formula & system & functional & remark & result \\
\hline
an isolated pair of neutral Pd and Ta atoms & lowest electronic state found, relative to the separate atoms & scalar-relativistic MP2 & not checked against measurements & interatomic potential at 0.4 Å 7574.9 eV; interatomic potential at 0.45 Å 5242.5 eV; interatomic potential at 0.5 Å 3685.4 eV; interatomic potential at 0.6 Å 1967.9 eV; interatomic potential at 0.7 Å 1118.4 eV; interatomic potential at 0.8 Å 647.8 eV \\
Sc–Ni pair (neutral atoms, isolated) & lowest potential curve found, separated-atom asymptote set to zero & scalar-relativistic Hartree-Fock & not checked against measurements & interatomic potential at 0.2 Å 10909.1 eV; interatomic potential at 0.25 Å 6665.7 eV; interatomic potential at 0.3 Å 4270.2 eV; interatomic potential at 0.35 Å 2877.4 eV; interatomic potential at 0.4 Å 2033.9 eV; interatomic potential at 0.45 Å 1486.0 eV \\
Mn–Co pair (neutral atoms, isolated) & lowest potential curve found, separated-atom asymptote set to zero & scalar-relativistic ωB97M-V & not checked against measurements & interatomic potential at 0.25 Å 7364.6 eV; interatomic potential at 0.3 Å 4735.5 eV; interatomic potential at 0.35 Å 3216.2 eV; interatomic potential at 0.4 Å 2282.8 eV; interatomic potential at 0.45 Å 1599.4 eV; interatomic potential at 0.5 Å 1112.2 eV \\
Li–Cu pair (neutral atoms, isolated) & lowest potential curve found, separated-atom asymptote set to zero & scalar-relativistic CCSD(T) & not checked against measurements & interatomic potential at 1.3 Å 2.994 eV; interatomic potential at 1.4 Å 1.488 eV; interatomic potential at 1.5 Å 0.408 eV; interatomic potential at 1.6 Å -0.377 eV; interatomic potential at 1.8 Å -1.347 eV \\
Ca–Xe pair (neutral atoms, isolated) & lowest potential curve found, separated-atom asymptote set to zero & scalar-relativistic ωB97M-V & not checked against measurements & interatomic potential at 0.25 Å 11000.0 eV; interatomic potential at 0.3 Å 7134.4 eV; interatomic potential at 0.35 Å 4820.0 eV; interatomic potential at 0.4 Å 3394.6 eV; interatomic potential at 0.45 Å 2477.4 eV; interatomic potential at 0.5 Å 1854.1 eV \\
Ar–Fe pair (neutral atoms, isolated) & lowest potential curve found, separated-atom asymptote set to zero & scalar-relativistic LDA & not checked against measurements & interatomic potential at 0.2 Å 8900.9 eV; interatomic potential at 0.25 Å 5567.7 eV; interatomic potential at 0.3 Å 3634.0 eV; interatomic potential at 0.35 Å 2440.9 eV; interatomic potential at 0.4 Å 1691.7 eV; interatomic potential at 0.45 Å 1214.3 eV \\
C–Rh pair (neutral atoms, isolated) & lowest potential curve found, separated-atom asymptote set to zero & scalar-relativistic MP2 & not checked against measurements & interatomic potential at 0.45 Å 749.9 eV; interatomic potential at 0.5 Å 556.8 eV; interatomic potential at 0.6 Å 316.4 eV; interatomic potential at 0.7 Å 175.2 eV; interatomic potential at 0.8 Å 94.00 eV; interatomic potential at 0.9 Å 48.93 eV \\
He–Co pair (neutral atoms, isolated) & lowest potential curve found, separated-atom asymptote set to zero & scalar-relativistic MP2 & not checked against measurements & interatomic potential at 0.05 Å 10721.0 eV; interatomic potential at 0.07 Å 6758.2 eV; interatomic potential at 0.1 Å 3983.0 eV; interatomic potential at 0.125 Å 2800.3 eV; interatomic potential at 0.15 Å 2066.4 eV; interatomic potential at 0.2 Å 1217.8 eV \\
K–Sc pair (neutral atoms, isolated) & lowest potential curve found, separated-atom asymptote set to zero & scalar-relativistic CCSD(T) & not checked against measurements & interatomic potential at 1.2 Å 44.88 eV; interatomic potential at 1.3 Å 31.91 eV; interatomic potential at 1.4 Å 22.79 eV; interatomic potential at 1.5 Å 16.30 eV; interatomic potential at 1.6 Å 11.71 eV; interatomic potential at 1.8 Å 6.120 eV \\
an isolated pair of neutral Br and Os atoms & lowest electronic state found, relative to the separate atoms & scalar-relativistic r2SCAN & not checked against measurements; lacks spin-orbit coupling, which matters here & interatomic potential at 1.8 Å 1.274 eV; interatomic potential at 2 Å -2.204 eV; interatomic potential at 2.2 Å -3.185 eV \\
Cl–Te pair (neutral atoms, isolated) & lowest potential curve found, separated-atom asymptote set to zero & scalar-relativistic PBE0 & not checked against measurements & interatomic potential at 2 Å -1.571 eV; interatomic potential at 2.2 Å -2.697 eV \\
Co–Mo pair (neutral atoms, isolated) & lowest potential curve found, separated-atom asymptote set to zero & scalar-relativistic Hartree-Fock & not checked against measurements & interatomic potential at 2 Å 3.556 eV \\
an isolated pair of neutral H and Cs atoms & lowest electronic state found, relative to the separate atoms & scalar-relativistic MP2 & not checked against measurements & interatomic potential at 0.05 Å 10209.3 eV; interatomic potential at 0.07 Å 6371.5 eV; interatomic potential at 0.1 Å 3698.8 eV; interatomic potential at 0.125 Å 2567.0 eV; interatomic potential at 0.15 Å 1885.1 eV; interatomic potential at 0.2 Å 1135.0 eV \\
an isolated pair of neutral Sc and Rh atoms & lowest electronic state found, relative to the separate atoms & scalar-relativistic CCSD(T) & not checked against measurements & interatomic potential at 0.7 Å 530.8 eV; interatomic potential at 0.8 Å 301.0 eV; interatomic potential at 0.9 Å 175.1 eV; interatomic potential at 1 Å 103.9 eV; interatomic potential at 1.1 Å 61.64 eV; interatomic potential at 1.2 Å 35.48 eV \\
isolated system of two neutral technetium atoms & lowest potential curve found, separated-atom asymptote set to zero & scalar-relativistic PBE0 & not checked against measurements & interatomic potential at 0.7 Å 894.1 eV; interatomic potential at 0.8 Å 523.3 eV; interatomic potential at 0.9 Å 303.4 eV; interatomic potential at 1 Å 177.5 eV; interatomic potential at 1.1 Å 104.3 eV; interatomic potential at 1.2 Å 60.33 eV \\
Br–Cd pair (neutral atoms, isolated) & lowest potential curve found, separated-atom asymptote set to zero & scalar-relativistic ωB97M-V & not checked against measurements & interatomic potential at 2.2 Å -1.123 eV; interatomic potential at 2.4 Å -1.625 eV \\
P–Cl pair (neutral atoms, isolated) & lowest potential curve found, separated-atom asymptote set to zero & scalar-relativistic ωB97M-V & not checked against measurements & interatomic potential at 1 Å 72.76 eV; interatomic potential at 1.1 Å 45.66 eV; interatomic potential at 1.2 Å 27.27 eV; interatomic potential at 1.3 Å 15.27 eV; interatomic potential at 1.4 Å 7.597 eV; interatomic potential at 1.5 Å 2.786 eV \\
Ag–Re pair (neutral atoms, isolated) & lowest potential curve found, separated-atom asymptote set to zero & scalar-relativistic LDA & not checked against measurements & interatomic potential at 0.4 Å 7869.3 eV; interatomic potential at 0.45 Å 5434.0 eV; interatomic potential at 0.5 Å 3849.0 eV; interatomic potential at 0.6 Å 2083.5 eV; interatomic potential at 0.7 Å 1190.8 eV; interatomic potential at 0.8 Å 692.9 eV \\
O–La pair (neutral atoms, isolated) & lowest potential curve found, separated-atom asymptote set to zero & scalar-relativistic ωB97M-V & not checked against measurements; the basis may hold a barely bound electron too tightly & interatomic potential at 0.35 Å 2290.3 eV \\
K–Hf pair (neutral atoms, isolated) & lowest potential curve found, separated-atom asymptote set to zero & scalar-relativistic Hartree-Fock & not checked against measurements; lacks spin-orbit coupling, which matters here & interatomic potential at 1 Å 151.3 eV; interatomic potential at 1.1 Å 102.0 eV; interatomic potential at 1.2 Å 70.00 eV; interatomic potential at 1.3 Å 49.21 eV; interatomic potential at 1.4 Å 35.13 eV; interatomic potential at 1.5 Å 25.18 eV \\
Rh–Cd pair (neutral atoms, isolated) & lowest potential curve found, separated-atom asymptote set to zero & scalar-relativistic CCSD(T) & not checked against measurements & interatomic potential at 0.9 Å 362.6 eV; interatomic potential at 1 Å 232.6 eV; interatomic potential at 1.1 Å 151.9 eV; interatomic potential at 1.2 Å 99.69 eV; interatomic potential at 1.3 Å 65.16 eV; interatomic potential at 1.4 Å 42.71 eV \\
Re–Bi pair (neutral atoms, isolated) & lowest potential curve found, separated-atom asymptote set to zero & scalar-relativistic LDA & not checked against measurements; lacks spin-orbit coupling, which matters here & interatomic potential at 1.2 Å 150.1 eV; interatomic potential at 1.3 Å 97.87 eV; interatomic potential at 1.4 Å 64.02 eV; interatomic potential at 1.5 Å 42.03 eV; interatomic potential at 1.6 Å 26.67 eV; interatomic potential at 1.8 Å 8.569 eV \\
Cu–Hg pair (neutral atoms, isolated) & lowest potential curve found, separated-atom asymptote set to zero & scalar-relativistic Hartree-Fock & not checked against measurements & interatomic potential at 1.4 Å 33.91 eV; interatomic potential at 1.5 Å 22.13 eV; interatomic potential at 1.6 Å 14.48 eV; interatomic potential at 1.8 Å 6.256 eV; interatomic potential at 2 Å 2.745 eV; interatomic potential at 2.2 Å 1.259 eV \\
Al–Ni pair (neutral atoms, isolated) & lowest potential curve found, separated-atom asymptote set to zero & scalar-relativistic LDA & not checked against measurements & interatomic potential at 1.8 Å -2.803 eV; interatomic potential at 2 Å -3.453 eV \\
isolated system of two neutral lithium atoms & lowest potential curve found, separated-atom asymptote set to zero & scalar-relativistic Hartree-Fock & not checked against measurements & interatomic potential at 0.25 Å 205.5 eV; interatomic potential at 0.3 Å 149.9 eV; interatomic potential at 0.35 Å 111.7 eV; interatomic potential at 0.4 Å 84.28 eV; interatomic potential at 0.45 Å 64.08 eV; interatomic potential at 0.5 Å 49.15 eV \\
S–Br pair (neutral atoms, isolated) & lowest potential curve found, separated-atom asymptote set to zero & scalar-relativistic PBE0 & not checked against measurements & interatomic potential at 1.8 Å -1.096 eV; interatomic potential at 2 Å -2.562 eV \\
Y–Lu pair (neutral atoms, isolated) & lowest potential curve found, separated-atom asymptote set to zero & scalar-relativistic ωB97M-V & not checked against measurements & interatomic potential at 0.8 Å 566.8 eV; interatomic potential at 0.9 Å 349.5 eV; interatomic potential at 1 Å 219.3 eV; interatomic potential at 1.1 Å 139.9 eV; interatomic potential at 1.2 Å 91.38 eV; interatomic potential at 1.3 Å 60.06 eV \\
C–Ni pair (neutral atoms, isolated) & lowest potential curve found, separated-atom asymptote set to zero & scalar-relativistic CCSD(T) & not checked against measurements & interatomic potential at 1.4 Å -2.996 eV \\
C–In pair (neutral atoms, isolated) & lowest potential curve found, separated-atom asymptote set to zero & scalar-relativistic ωB97M-V & not checked against measurements & interatomic potential at 1 Å 48.25 eV; interatomic potential at 1.1 Å 30.86 eV; interatomic potential at 1.2 Å 19.55 eV; interatomic potential at 1.3 Å 12.04 eV; interatomic potential at 1.4 Å 7.023 eV; interatomic potential at 1.5 Å 3.699 eV \\
an isolated pair of neutral Nb and Ba atoms & lowest electronic state found, relative to the separate atoms & scalar-relativistic MP2 & not checked against measurements & interatomic potential at 1.5 Å 35.33 eV; interatomic potential at 1.6 Å 22.61 eV; interatomic potential at 1.8 Å 8.448 eV; interatomic potential at 2 Å 2.346 eV; interatomic potential at 2.2 Å 0.070 eV \\
an isolated pair of neutral Ir and Pt atoms & lowest electronic state found, relative to the separate atoms & scalar-relativistic r2SCAN & not checked against measurements; lacks spin-orbit coupling, which matters here & interatomic potential at 1.1 Å 193.7 eV; interatomic potential at 1.2 Å 118.9 eV; interatomic potential at 1.3 Å 72.92 eV; interatomic potential at 1.4 Å 44.07 eV; interatomic potential at 1.5 Å 25.68 eV; interatomic potential at 1.6 Å 13.96 eV \\
Cs–La pair (neutral atoms, isolated) & lowest potential curve found, separated-atom asymptote set to zero & scalar-relativistic ωB97M-V & not checked against measurements & interatomic potential at 0.8 Å 805.8 eV; interatomic potential at 0.9 Å 519.9 eV; interatomic potential at 1 Å 347.7 eV; interatomic potential at 1.1 Å 242.0 eV; interatomic potential at 1.2 Å 172.9 eV; interatomic potential at 1.3 Å 125.2 eV \\